First-principles data

PrRu2P2 (I4/mmm)
functional: DFT (r2SCAN)
L* value: 71
a* (CIELAB colour): 0.00
CIELAB yellow-blue coordinate b*: 0.00
CIELAB chroma: 1

orthorhombic Ca5PtAg2 (Pbam)
functional: DFT (r2SCAN)
L* value: 84
a* (CIELAB colour): 1
CIELAB yellow-blue coordinate b*: 9
CIELAB chroma: 9

hexagonal Zr2Cu3Al (P6_3/mmc)
functional: DFT (r2SCAN)
L* value: 80
a* (CIELAB colour): 1
CIELAB yellow-blue coordinate b*: 1
CIELAB chroma: 2

Bi5S7 (C2/m)
functional: r2SCAN+rVV10
L* value: 71
a* (CIELAB colour): -1
CIELAB yellow-blue coordinate b*: -7
CIELAB chroma: 7

hexagonal Sr2PdCuP2 (P-6m2)
functional: DFT (r2SCAN)
L* value: 67
a* (CIELAB colour): -8
CIELAB yellow-blue coordinate b*: 2
CIELAB chroma: 8

hexagonal Zr6GaSn2 (P-62m)
functional: DFT (r2SCAN)
L* value: 72
a* (CIELAB colour): 13
CIELAB yellow-blue coordinate b*: 0.00
CIELAB chroma: 13

Ca3Rh2Au (P4/mmm)
functional: DFT (r2SCAN)
L* value: 82
a* (CIELAB colour): 1
CIELAB yellow-blue coordinate b*: 2
CIELAB chroma: 2

monoclinic ZrTi5N4 (C2/m)
functional: DFT (r2SCAN)
L* value: 78
a* (CIELAB colour): 1
CIELAB yellow-blue coordinate b*: 3
CIELAB chroma: 3

monoclinic Cu2Sb2S5 (C2/m)
functional: r2SCAN+rVV10
L* value: 63
a* (CIELAB colour): 0.00
CIELAB yellow-blue coordinate b*: -6
CIELAB chroma: 6

tetragonal Ta3Cr (P4/mmm)
functional: DFT (r2SCAN)
L* value: 77
a* (CIELAB colour): 2
CIELAB yellow-blue coordinate b*: 0.00
CIELAB chroma: 2

monoclinic Zr2Te (C2/m)
functional: DFT (r2SCAN)
L* value: 78
a* (CIELAB colour): -2
CIELAB yellow-blue coordinate b*: 1
CIELAB chroma: 2

Nb8RhSi2Sb4 (I-42m)
functional: DFT (r2SCAN)
L* value: 78
a* (CIELAB colour): 2
CIELAB yellow-blue coordinate b*: 3
CIELAB chroma: 4

orthorhombic TaCu (Pmmn)
functional: DFT (r2SCAN)
L* value: 78
a* (CIELAB colour): 3
CIELAB yellow-blue coordinate b*: -3
CIELAB chroma: 4

tetragonal Hf4NbAl3 (P4/mmm)
functional: DFT (r2SCAN)
L* value: 81
a* (CIELAB colour): 1
CIELAB yellow-blue coordinate b*: 1
CIELAB chroma: 1

orthorhombic CaNi5As3 (Cmcm)
functional: DFT (r2SCAN)
L* value: 78
a* (CIELAB colour): 1
CIELAB yellow-blue coordinate b*: 10
CIELAB chroma: 10

rhombohedral Sr3Ir7Ga2 (R-3m)
functional: DFT (r2SCAN)
L* value: 84
a* (CIELAB colour): 2
CIELAB yellow-blue coordinate b*: 2
CIELAB chroma: 3